Simulation summary

When B1 NbC (-1% (110) biaxial strain) is calculated with DFT-r2SCAN, the density is 7.845 g/cm³, the mean distance to the nearest neighbour is 2.219 Å, the shortest distance from C to its first shell of neighbours is 2.219 Å, the longest distance from C to its first shell of neighbours is 2.237 Å and the strain normal to the (110) plane is 0.681 %. In experiments on unstrained NbC (face-centred cubic, Fm-3m), the density is 7.82 g/cm³.